DFT results

Task: estimate the r2SCAN+rVV10 result for orthorhombic Sr2GaGeTe5 in Cmc2_1, no. 36.
Answer: nearest-neighbour bond length d(Ga–Te) 2.59 Å, nearest-neighbour bond length d(Ge–Te) 2.68 Å and nearest-neighbour bond length d(Sr–Te) 3.31 Å

Task: estimate the r2SCAN result for Th2S5 in Pbcn.
Answer: mean atomic volume 21.5 Å^3/atom

Task: estimate the r2SCAN+U+rVV10 result for trigonal CeFeI6 in P-31m, no. 162.
Answer: electron DOS mass m_de 19 m_e, effective density of states in the conduction band at room temperature 2.2e+21 cm⁻³, energy difference from the first conduction band to the next with the same spin 0.03 eV, m_h 1.4 m_e, effective hole mass for density of states calculations 1.9 m_e and valence band effective density of states N_v at room temperature 6.6e+19 cm⁻³

Task: estimate the r2SCAN+rVV10 result for rhombohedral ordered Ta0.8Nb0.2Se2 in R3m, no. 160.
Answer: nearest-neighbour bond length d(Nb–Se) 2.60 Å and nearest-neighbour bond length d(Ta–Se) 2.60 Å